Simulation summary

Crystal & Symmetry & Method & Conduction-band effective mass [m0] \\
\hline
PbSi$_{5}$C$_{6}$ & #157 & LDA & 0.34 \\